First-principles data

[RPBE] half-Heusler NiZnSb, (110) surface plane: adsorption energy of CO by RPBE = -1.19 eV
[RPBE] SrHfAs2 in R-3m, #166, (10-14) surface plane: adsorption energy of CO by RPBE = -0.67 eV
[RPBE] LaRh3Si2 in Imma, (101) surface: adsorption energy of CO by RPBE = -1.655 eV
[RPBE] SmMn6Ge6 in P6/mmm, #191, (10-10) surface plane: adsorption energy of CO by RPBE = -1.61 eV, adsorption energy of COOH by RPBE = -1.50 eV, adsorption energy of CO less that of COOH by RPBE = -0.11 eV
[RPBE] molybdenum boron carbide (Mo2BC) in Cmcm, #63, (010) surface plane: adsorption energy of CO by RPBE = -1.127 eV
[RPBE] Pd3AuGa4 in R3, #146, (10-11) surface plane, slab: large: adsorption energy of CO by RPBE = -0.76 eV
[RPBE] Ta2NbOs in Fm-3m, #225, (110) surface plane: adsorption energy of CO by RPBE = -2.08 eV
[RPBE] MoRu2 in Cmcm, #63, (001) surface plane: adsorption energy of CO by RPBE = -1.64 eV